Mn2Fe3Al4, (10-10) film, about 14 Å thick (on the ordered crystal's own axes)
functional: r²SCAN
calculated band gap: 0.00 eV

CuCrS₂ (R3m, no. 160), neutral vacant chromium site, 28-atom cell
functional: PBEsol
mean outward shift of the defect site's first shell of neighbours: 0.023 Å
largest shift of a host atom: 0.225 Å

Ag2PbBr4 (C2/m), (110) surface, 12.7 Å film
functional: SG4
ionization potential: 6.00 eV

MgRh₅Zn₄ (P4/mmm, no. 123), (1 1 0) surface, 8.5 Å film
functional: HSE06
calculated band gap: 0.00 eV